DFT results

According to PBEsol, the (100) HfZrN surface (space group Pmn21, no. 31) (6.5 Å film) has a mean distance to the closest neighbouring atom of 2.120 Å, a slab thickness d between the centres of the outermost atoms of 4.692 Å and a minimum distance between any two atoms of 2.032 Å.
At the PBE level, InAlGa2 (space group Pmmm, no. 47) (remark: doubtful: the cell and its end members may not have kept one structure) shows an excess enthalpy over a mechanical mixture of Pmmm InAl3 and Pmmm InGa3 of 7.584 meV atom⁻¹.